We ran HSE06 on scandium on the aluminum site next to a nitrogen self-interstitial (Sc_Al–N_i) in wurtzite AlN (P63mc) (charge +1, spin 1, about Cs symmetry, nucleus: Al with 4 N at 1.86 to 1.90 Å, 4.34 Å from the atom with the most spin, mean of 2 alike) and found that its ²⁷Al CQ is -3.13 MHz, its η_EFG is 0.71, its integrated spin magnetization in the atom's Voronoi volume is 0.003 electrons, its spin-up minus spin-down s occupation in the atom's PAW sphere is 0.001 electrons, its p contribution to the site's PAW-sphere spin magnetisation is 0.002 electrons and its d-orbital spin population in the atom's PAW sphere is 0.001 electrons.